First-principles data

At the r2SCAN meta-GGA level, interstitial F next to interstitial F in wurtzite GaN [P63mc] (charge -2, Cs symmetry) shows a shortest defect bond length d_F-Ga from a single-k-point calculation in the 72-site supercell of 1.918 Å, a d(F–Ga) (2nd shortest bond at the defect, 72-site cell, 1 k-point) of 1.925 Å and a net spin magnetic moment of 0 Bohr magnetons.